Ti5Ru6As in Immm, (001) surface, 19.3 Å film / PBEsol / surface energy: 2.92 J/m2
UAu₂Al₂ in Cmme, #67 / MS0 (remark: not the ground state) / volume: 19.5 Å³/atom
YScGa2O6 in P-3 / LDA (remark: doubtful: it includes the strain energy of another functional's geometry) / formation energy: -3.07 eV/atom
stannite Cu2CdSnS4 in I-42m, Ti substituting for Sn, 1 in 4 / CAM-B3LYP / calculated widest gap near the Fermi level: 4.347 eV / calculated gap between filled and empty levels: 4.347 eV; vs lab value: undoped Cu2CdSnS4 (tetragonal, I-42m): band gap 1.39 eV